Q: What does LDA on r2SCAN+rVV10 geometries give for N_O at the 180° domain wall on (010) in polar orthorhombic ZrO₂ (space group Pca2_1) (tetragonal order parameter of equal sign on both sides, polar layers in registry, charge q = -1, defect at (0.25, 0.25, 0.25) referred to the nonpolar parent cell, O site (CN 4), 54 Å² of wall per defect, wall moves by O shifting within its tetrahedral cation cage) (remark: not checked against measurements; uncorrected for its images' field, which can attract the wall)?
A: The overall migration barrier of the domain wall past the defect in the easier direction is 0.402 eV and the overall activation energy for the domain wall to cross the defect, harder direction is 0.404 eV.

Q: What does PBEsol on rescaled r2SCAN geometries give for the Mo_Ru-H_i pair in Ru (ruthenium) (P6₃/mmc, No. 194) (supercell of 96 sites, pair distance 3.31 Å, 3 shared host neighbours, H with 6 neighbouring Ru) (remark: not checked against measurements)?
A: The pair binding energy (positive when binding is favorable) is 0.021 eV.

Task: estimate the rev-vdW-DF2 with HSE06 band edges result for Pb on Hf's site in HfZrO4 (P21) (an ordered alloy, with the pure elements as reservoirs) (remark: not checked against measurements).
Answer: defect formation energy E^f for a mid-gap Fermi level 8.48 eV and favoured charge state with the Fermi energy at the middle of the band gap -2 e

Q: What does LAK ΔSCF on r2SCAN geometries give for an O atom (neighbours Zn at 1.93 Å (which has 5 O), Ga at 1.94 Å (3 O), Zn at 2.10 Å (4 O), Zn at 2.10 Å (4 O); 3.27 Å from the defect) at an O vacancy (charge 0; the missing O was bonded to 2 Ga and 2 Zn; nearest metals Zn at 1.5 Å, Ga at 1.5 Å, Zn at 2.3 Å, Ga at 2.3 Å and Ga at 3.5 Å) in amorphous phase of In-Ga-Zn-O with 1:3:2 cation stoichiometry (remark: not checked against measurements; a learned potential made the glass)?
A: The O 1s core-level binding energy shift relative to the O average in the defect-free film is -0.42 eV.

Task: estimate the PBEsol result for Al_1 on bare monoclinic HfO₂(1̄11) (remark: the same calculation in r2SCAN+rVV10 missed its lab check on barriers).
Answer: minimum activation energy for surface diffusion by hopping 0.887 eV and hopping barrier in the direction with the second-lowest diffusion barrier 1.155 eV

Q: What does DD-PBE0 + transition-state theory with r2SCAN prefactors give for O-vacancy defect in a-In-Ga-Zn-O of metal composition In:Ga:Zn = 1:1:2 (atomic) (162-atom supercell, sample 4) (remark: a learned potential made the glass; not checked against measurements; corrected for the glass's own relaxation)?
A: The log10(D [cm²/s]) (q = +2, T = 100 °C) is -18.0, the log10(D [cm²/s]) (q = +2, T = 200 °C) is -14.7, the log10(D [cm²/s]) (q = +2, T = 300 °C) is -12.5 and the log10(D [cm²/s]) (q = +2, T = 400 °C) is -10.9.

Task: estimate the r2SCAN+rVV10 with spin–orbit coupling result for an adatom of vanadium on free-standing monolayer 2H-WS2 (remark: such values missed their lab check).
Answer: (1-/0) charge transition level above the VBM 2.15 eV, (1-/0) charge transition level below the CBM -0.44 eV and (0/-1) charge transition level relative to the vacuum level -3.57 eV

Q: What does r2SCAN give for a Zn atom (bonded to 4 O; 2.80 Å from the defect) at an O vacancy holding one H (charge -1; as H on metal; the missing O was bonded to 1 In and 3 Zn; nearest metals Zn at 1.3 Å, In at 2.0 Å, Zn at 2.1 Å, Zn at 2.3 Å and Zn at 3.1 Å) in amorphous In-Zn oxide (In:Zn = 1:3) (remark: such values missed their lab check; a learned potential made the glass; it may ionize in a larger cell; metals trap two of the electrons, and in HSE06 such forms are almost never as stable as charge +1)?
A: The electric quadrupole interaction constant C_Q(⁶⁷Zn) is 30.6 MHz and the asymmetry parameter η of the electric field gradient tensor is 0.24.